Simulation summary

We ran r²SCAN on Cs₄SSe (R3̄m) and found that its shear modulus (Hill average) is 5.39 GPa, its Young's modulus (Hill average) is 14.37 GPa, its elastic constant C11 is 20.95 GPa, its elastic constant C12 is 10.51 GPa, its elastic constant C13 is 11.48 GPa and its elastic constant C33 is 20.59 GPa. When Na₂AgBi₃ZrS₈ (C2/m) is calculated with MACE-MPA-0 (machine-learned potential), the shear modulus (Hill average) is 18.76 GPa, the Young's modulus (Hill average) is 48.72 GPa, the highest zone-centre vibration of the computed cell is 277.6 cm⁻¹, the energy of mixing from Ag3Bi3ZrS8 and Na3Bi3ZrS8 in the R-3m structure is 2.240 meV/atom, the Poisson's ratio (Hill average) is 0.299 and the longitudinal speed of sound in a polycrystal is 3.604 km/s. We ran GGA-PBEsol on NaBaSrO₆At (F4̄3m) and found that its shear modulus (Hill average) is 24.60 GPa, its Young's modulus (Hill average) is 67.14 GPa, its highest zone-centre vibration of the computed cell is 701.1 cm⁻¹, its Poisson's ratio (Hill average) is 0.365, its longitudinal speed of sound in a polycrystal is 4.293 km/s and its transverse speed of sound in a polycrystal is 1.981 km/s. We ran PET-OMAD-S (machine-learned potential) on LaPtAuGa₂ (P4/nmm) and found that its shear modulus (Hill average) is 15.60 GPa, its Young's modulus (Hill average) is 44.60 GPa, its Poisson's ratio (Hill average) is 0.430, its longitudinal speed of sound in a polycrystal is 3.351 km/s, its transverse speed of sound in a polycrystal is 1.177 km/s and its elastic Debye temperature is 147.3 K. When Pt₃Ni₇ (Pmm2) is calculated with PET-OMat-S (machine-learned potential), the shear modulus (Hill average) is 79.75 GPa, the Young's modulus (Hill average) is 212.3 GPa, the Poisson's ratio (Hill average) is 0.331, the longitudinal speed of sound in a polycrystal is 4.868 km/s, the transverse speed of sound in a polycrystal is 2.444 km/s and the elastic Debye temperature is 352.7 K. We ran MACE-MPA-0 (machine-learned potential) on CoCu₇ (P2₁/m) and found that its shear modulus (Hill average) is 51.64 GPa, its Young's modulus (Hill average) is 137.6 GPa, its Poisson's ratio (Hill average) is 0.332, its longitudinal speed of sound in a polycrystal is 4.832 km/s, its transverse speed of sound in a polycrystal is 2.423 km/s and its elastic Debye temperature is 354.5 K. We ran PET-OMat-S (machine-learned potential) on Co₂Ga₃Sn (Fmm2) and found that its shear modulus (Hill average) is 48.82 GPa, its Young's modulus (Hill average) is 124.8 GPa, its highest zone-centre vibration of the computed cell is 286.8 cm⁻¹, its Poisson's ratio (Hill average) is 0.278, its longitudinal speed of sound in a polycrystal is 4.527 km/s and its transverse speed of sound in a polycrystal is 2.511 km/s. We ran MACE-MPA-0 (machine-learned potential) on KAgRuCl₆ (P312) and found that its shear modulus (Hill average) is 3.78 GPa, its Young's modulus (Hill average) is 10.22 GPa, its elastic constant C11 is 23.91 GPa, its elastic constant C12 is 14.71 GPa, its elastic constant C13 is 7.01 GPa and its elastic constant C33 is 11.54 GPa.